HfPd6Al (space group Amm2)
functional: r2SCAN meta-GGA
unit-cell edge length a: 7.827 angstrom
lattice parameter b: 5.573 angstrom
c-axis lattice parameter: 16.70 angstrom
crystallographic density Dx: 11.54 g cm⁻³
average nearest-neighbour interatomic distance: 2.738 angstrom